| Formula | System | Method | Remark | Result |
|---|---|---|---|---|
| pristine Ru(0001) | reaction HfCl4 → HfCl3* + Cl* at a full inhibitor layer of hexanethiol (bound by HexSH → C6H13S* + ½ H2; 5.7 per nm²), less one molecule per cell,, 1.57 nm² cell | r2SCAN+rVV10 | not checked against measurements; the inhibitors move aside, over an unknown barrier | energy of the adsorbed products relative to the separated reactants -1.19 eV |
| elementary step *SiN → *N + *Si on the Al/Co-terminated (110) surface of CoAl | - | optB88-vdW//rev-vdW-DF2 | not checked against measurements | Δ_rE for separately adsorbed species -0.07 eV |
| surface reaction N(CH₃)₂(ads) + H₂O(ads) → HN(CH₃)₂(ads) + OH(ads) on Mo(111) | - | r2SCAN+rVV10//rev-vdW-DF2 | not checked against measurements | Δ_rE for separately adsorbed species -0.44 eV |
| bond scission of adsorbed NH₂ that gives NH* and H* on iridium (211) | - | rev-vdW-DF2 | not checked against measurements | Δ_rE for separately adsorbed species 0.11 eV |